r2SCAN on r2SCAN+rVV10 geometries gives a surface O atom (bonded to H and Al, and to Si of the adsorbate; donating an H bond to O; 0.3 Å above the adsorbate-free surface's top heavy atom) beside intact adsorbed SiF4 on hydroxylated α-Al2O3(0001) termination with 15.3 μ-OH/nm² (coverage 0.73 per nm²) (remark: a bond of the surface opens) an O Bader charge (ground state) of -1.55 e and a q_Bader(O) with the core hole (hole charge included) of -0.94 e.
ωB97M-V//ωB97X-D3(BJ) gives the gas-phase dissociation SnMe(CF3)⁺ → SnMe⁺ + CF3 (remark: not checked against measurements) a 0 K dissociation energy of 0.70 eV.
r2SCAN-D4/SMD//B3LYP-D4 with no outer waters predicts that the aqueous equilibrium [HfF6]²⁻ + F⁻ ⇌ [HfF7]³⁻ (remark: the same calculation in ωB97M-V/SMD missed its lab check; the method's mean absolute error on like measurements is 8.8 log units) has a log₁₀ K_bind (25 °C) of -1.8.
r2SCAN+rVV10//rev-vdW-DF2 gives SiCl3CH2CHCH2 adsorbed on Ni-terminated δ-Ni2Si(100) (axes b < a < c) (remark: the same calculation in rev-vdW-DF2 missed its lab check) an adsorption energy, with more negative values meaning stronger binding of -2.02 eV and a formation energy ΔE_f with respect to gaseous CH4, SiH4, HCl and H2 of -1.36 eV.
r2SCAN+rVV10//rev-vdW-DF2 predicts that CHCHC(CHC)CHC* on Ni(111) (remark: the same calculation in rev-vdW-DF2 missed its lab check) has a formation energy referenced to gas-phase CH4 and H2 of 9.00 eV.
PBE0-D3(BJ)//ωB97X-D3(BJ) predicts that the gas-phase dissociation SiMe2(OSiMe3) → SiMe2 + OSiMe3 (remark: not checked against measurements) has a bond dissociation energy at 0 K of 4.58 eV.
ωB97M-V//ωB97X-D3(BJ) gives the gas-phase dissociation Al(nPr)Cl2⁻ → AlCl2 + nPr⁻ (remark: not checked against measurements) a 0 K dissociation energy of 4.26 eV.
HSE06 on r2SCAN geometries gives Sr interstitial in a-SiO2 (charge +1, Fermi level at mid-gap, mean over cells' lowest sites) (remark: not checked against measurements; a learned potential made the glass; charge or spin leaves the guest in some cells) an incorporation energy relative to an isolated Sr atom of -2.63 eV.
r2SCAN+rVV10 gives tricarbonyl(trimethylenemethane)ruthenium adsorbed on a full inhibitor layer of pivalic acid (bound by tBuCOOH → C5H9O2* + ½ H2; 3.4 per nm²), less one molecule per cell, on clean (111) surface of copper (1.48 nm² cell) (remark: the inhibitors move aside, over an unknown barrier) a d(C_ads–Cu_surf), shortest of 2.09 Å, a Δz of the precursor's Ru from the undisturbed layer's top heavy atom, positive above it of -2.5 Å and a total Bader charge of the adsorbed molecule of -0.54 e.
HSE06-D3(BJ)//r2SCAN+rVV10 predicts that the etch step (*Si)3Si• + HCl(g) → (*Si)3SiCl + H(g) (the dangling bond taking Cl from HCl) on Si(111) with a monolayer of H (one on each outermost Si atom) (1.15 nm² cell) (remark: this method missed its lab check on barriers; semilocal DFT tends to lower or remove radicals' barriers) has an energy barrier from the adsorbed reactants to the transition state of 0.85 eV, a TS energy relative to isolated reactants of 0.61 eV and a reverse barrier height measured from the adsorbed product state of 0.36 eV.
r2SCAN+rVV10 predicts that bis(ethylcyclopentadienyl)ruthenium adsorbed on a full inhibitor layer of aniline (bound by aniline → C6H6N* + ½ H2; 3.4 per nm²) on bare WC(0001), ending in W (0.88 nm² cell) (remark: not checked against measurements; crowded by its periodic images) has a non-dissociative adsorption energy (negative if bound) of -1.09 eV.
harmonic transition-state theory on RPBE//rev-vdW-DF2 gives CH3OH(ads) → CH2OH(ads) + H(ads) on Mo(110) at a CH2CHCH2 precoverage of 2.7 nm⁻² (1.12 nm² cell) a log10 k_fwd (s⁻¹) at 200 °C of 4.7, a log10 k_fwd (s⁻¹) at 300 °C of 6.1, a log10 k_fwd (s⁻¹) at 400 °C of 7.1 and a log10 of the reverse rate constant in s⁻¹ at 300 °C, per site at unit coverages of 5.1.
RPBE//r2SCAN+rVV10 gives butyl(dimethylamino)dimethylsilane adsorbed on clean TiN (100) facet (1.16 nm² cell) (remark: not checked against measurements; crowded by its periodic images) a non-dissociative adsorption energy (negative if bound) of 0.93 eV.
LDA predicts that Ti-doped monoclinic HfO2 (P21/c) with 9.38% of cation sites substituted (stress-free, one quasi-random Hf29Ti3O64 cell) has a mean static dielectric constant at fixed strain of 19.0, a lowest eigenvalue of the clamped static dielectric tensor of 15.1, a middle principal static relative permittivity at fixed strain of 19.9 and a maximum principal static dielectric constant, strain-clamped of 22.0.
optB88-vdW//r2SCAN+rVV10 predicts that the reaction [C4H9S]* + MoCl5 → Cl* + [C4H9S]MoCl4 at a full inhibitor layer of butanethiol (bound by BuSH + OH* → C4H9S* + H2O; 3.0 per nm²), less one molecule per cell, on hydroxylated monoclinic ZrO2 (-111) surface with a bridging OH density of 4.5 nm⁻² (1.33 nm² cell) (remark: not checked against measurements) has a ΔE_rxn (separated reactants → separated products) of -0.17 eV.
r²SCAN gives a Ga atom (bonded to 5 O at 1.90 to 1.99 Å) in non-crystalline In-Ga oxide of metal composition In:Ga = 1:1 (defect-free, quenched sample 2) (remark: such values missed their lab check; a learned potential made the glass) a ⁷¹Ga quadrupole coupling C_Q (eQV_zz/h) of 14.0 MHz and an asymmetry parameter η of the electric field gradient tensor of 0.68.